First-principles data

## TlCdSb (Pnma), (010) surface, 7.4 Å film
vdW-DF-C09 results
ionization potential: 4.09 eV

## SrScAs (P4/nmm)
hybrid DFT (HSE06) results
density of states within about 0.4 eV of the Fermi level: 0.575 states/eV per atom

## Cu4ScLa (P6/mmm)
BEEF-vdW results
density of states within about 0.4 eV of the Fermi level: 0.754 states/eV per atom

## Ta2Zr3C5 (C2/m)
DFT (PBEsol) results
formation energy: -0.88 eV per atom